Compound & Space group & Method & Result \\
\hline
tetragonal Ca$_2$YPt & P4mm & r2SCAN & ε$_2$^inter(0.5 eV) 51; ε$_2$^inter(0.75 eV) 38; ε$_2$^inter(1 eV) 28; ε$_2$^inter(1.25 eV) 24; ε$_2$^inter(1.5 eV) 15; ε$_2$^inter(2 eV) 8.4 \\
monoclinic Sr$_3$Ir$_2$Ga$_4$ & C2/m & r2SCAN & ε$_2$^inter(0.5 eV) 55; ε$_2$^inter(0.75 eV) 33; ε$_2$^inter(1 eV) 28; ε$_2$^inter(1.25 eV) 23; ε$_2$^inter(1.5 eV) 19; ε$_2$^inter(2 eV) 18 \\
tetragonal HfZr$_2$Ti & I$\bar{4}$m2 & r2SCAN & ε$_2$^inter(3 eV) 14; ε$_2$^inter(5 eV) 7.6 \\
La2Cu4AgGe3 & P-4m2 & r2SCAN & ε$_2$^inter(0.5 eV) 47; ε$_2$^inter(0.75 eV) 38; ε$_2$^inter(1 eV) 33; ε$_2$^inter(1.25 eV) 24; ε$_2$^inter(1.5 eV) 22; ε$_2$^inter(2 eV) 14 \\
hexagonal Zr$_4$InAsN$_2$ & P$\bar{6}$m2 & r2SCAN & ε$_2$^inter(0.5 eV) 52; ε$_2$^inter(0.75 eV) 41; ε$_2$^inter(1 eV) 34; ε$_2$^inter(1.25 eV) 28; ε$_2$^inter(1.5 eV) 24; ε$_2$^inter(2 eV) 21 \\
ZrAgGaAl & Pmmm & r2SCAN & ε$_2$^inter(0.5 eV) 25; ε$_2$^inter(0.75 eV) 22; ε$_2$^inter(1 eV) 21; ε$_2$^inter(1.25 eV) 19; ε$_2$^inter(1.5 eV) 17; ε$_2$^inter(2 eV) 16 \\
orthorhombic YMg$_2$Pt$_2$ & Cmc2$_1$ & r2SCAN & ε$_2$^inter(3 eV) 9.3; ε$_2$^inter(5 eV) 5.2 \\
Ta3W & R-3m & r2SCAN & ε$_2$^inter(3 eV) 17; ε$_2$^inter(5 eV) 16 \\
rhombohedral PaVCo$_2$H$_6$ & R$\bar{3}$m & r2SCAN & ε$_2$^inter(3 eV) 15; ε$_2$^inter(5 eV) 7.3 \\
hexagonal SrGa$_2$ & P6/mmm & r2SCAN & ε$_2$^inter(0.5 eV) 13; ε$_2$^inter(0.75 eV) 18; ε$_2$^inter(1 eV) 16; ε$_2$^inter(1.25 eV) 13; ε$_2$^inter(1.5 eV) 15; ε$_2$^inter(2 eV) 14 \\
Sr3PtAg & Cmmm & r2SCAN & ε$_2$^inter(3 eV) 4.9; ε$_2$^inter(5 eV) 3.9 \\
trigonal Mg$_6$Pd$_2$Cu & P$\bar{3}$m1 & r2SCAN & ε$_2$^inter(3 eV) 7.1; ε$_2$^inter(5 eV) 3.0 \\
tetragonal La$_2$Pd$_4$Ga$_3$Bi & P$\bar{4}$m2 & r2SCAN & ε$_2$^inter(0.5 eV) 79; ε$_2$^inter(0.75 eV) 61; ε$_2$^inter(1 eV) 37; ε$_2$^inter(1.25 eV) 29; ε$_2$^inter(1.5 eV) 25; ε$_2$^inter(2 eV) 13 \\
orthorhombic BaCu$_2$Si$_2$ & Cmcm & r2SCAN & ε$_2$^inter(3 eV) 10; ε$_2$^inter(5 eV) 6.0 \\
MgCu4Zn & F-43m & r2SCAN & ε$_2$^inter(0.5 eV) 170; ε$_2$^inter(0.75 eV) 44; ε$_2$^inter(1 eV) 18; ε$_2$^inter(1.25 eV) 9.3; ε$_2$^inter(1.5 eV) 6.6; ε$_2$^inter(2 eV) 6.5 \\
hexagonal Y$_3$Ir$_2$PdAl$_3$ & P$\bar{6}$2m & r2SCAN & ε$_2$^inter(3 eV) 17; ε$_2$^inter(5 eV) 7.4 \\
ScRhZn & Cmcm & r2SCAN & ε$_2$^inter(3 eV) 16; ε$_2$^inter(5 eV) 9.1 \\
LaSc4Au5 & P4/mmm & r2SCAN & ε$_2$^inter(3 eV) 7.4; ε$_2$^inter(5 eV) 7.6 \\
tetragonal La$_4$RuBi$_2$ & I4/mmm & r2SCAN+rVV10 & ε$_2$^inter(0.5 eV) 37; ε$_2$^inter(0.75 eV) 25; ε$_2$^inter(1 eV) 18; ε$_2$^inter(1.25 eV) 12; ε$_2$^inter(1.5 eV) 11; ε$_2$^inter(2 eV) 12 \\
rhombohedral Y$_2$Pt$_6$P & R$\bar{3}$m & r2SCAN & ε$_2$^inter(3 eV) 12; ε$_2$^inter(5 eV) 7.4 \\
tetragonal Sr$_2$YPt$_4$Ge$_3$ & P$\bar{4}$m2 & r2SCAN & ε$_2$^inter(0.5 eV) 76; ε$_2$^inter(0.75 eV) 38; ε$_2$^inter(1 eV) 30; ε$_2$^inter(1.25 eV) 21; ε$_2$^inter(1.5 eV) 19; ε$_2$^inter(2 eV) 9.7 \\
triclinic HgZnF$_6$ & P$\bar{1}$ & r2SCAN & ε$_2$^inter(0.5 eV) 16; ε$_2$^inter(0.75 eV) 15; ε$_2$^inter(1 eV) 12; ε$_2$^inter(1.25 eV) 4.5; ε$_2$^inter(1.5 eV) 2.5; ε$_2$^inter(2 eV) 6.1 \\
tetragonal La$_2$Pd$_4$InSi$_3$ & P$\bar{4}$m2 & r2SCAN & ε$_2$^inter(3 eV) 6.4; ε$_2$^inter(5 eV) 7.4 \\
NdIr2 & Fd-3m & r2SCAN & ε$_2$^inter(0.5 eV) 87; ε$_2$^inter(0.75 eV) 76; ε$_2$^inter(1 eV) 61; ε$_2$^inter(1.25 eV) 58; ε$_2$^inter(1.5 eV) 49; ε$_2$^inter(2 eV) 34 \\
tetragonal HfZrRhZn & P4mm & r2SCAN & ε$_2$^inter(0.5 eV) 69; ε$_2$^inter(0.75 eV) 44; ε$_2$^inter(1 eV) 31; ε$_2$^inter(1.25 eV) 31; ε$_2$^inter(1.5 eV) 24; ε$_2$^inter(2 eV) 21 \\
cubic Ti$_6$PdGaN$_2$ & Fm$\bar{3}$m & r2SCAN & ε$_2$^inter(3 eV) 10; ε$_2$^inter(5 eV) 11 \\
monoclinic Ca$_2$AuZn & P2$_1$/m & r2SCAN & ε$_2$^inter(3 eV) 4.7; ε$_2$^inter(5 eV) 4.2 \\
Hf4AuSb & C2/m & r2SCAN & ε$_2$^inter(0.5 eV) 26; ε$_2$^inter(0.75 eV) 27; ε$_2$^inter(1 eV) 27; ε$_2$^inter(1.25 eV) 25; ε$_2$^inter(1.5 eV) 27; ε$_2$^inter(2 eV) 20 \\
CaYRh2Ga & Imm2 & r2SCAN & ε$_2$^inter(3 eV) 14; ε$_2$^inter(5 eV) 4.6 \\
tetragonal Mg$_4$Au$_5$Zn & P4/mmm & r2SCAN & ε$_2$^inter(0.5 eV) 46; ε$_2$^inter(0.75 eV) 22; ε$_2$^inter(1 eV) 19; ε$_2$^inter(1.25 eV) 25; ε$_2$^inter(1.5 eV) 33; ε$_2$^inter(2 eV) 15 \\
orthorhombic MgPdAl$_2$ & Cmcm & r2SCAN & ε$_2$^inter(3 eV) 15; ε$_2$^inter(5 eV) 4.4 \\
Mg2Ti2Ir3 & R-3m & r2SCAN & ε$_2$^inter(3 eV) 20; ε$_2$^inter(5 eV) 10 \\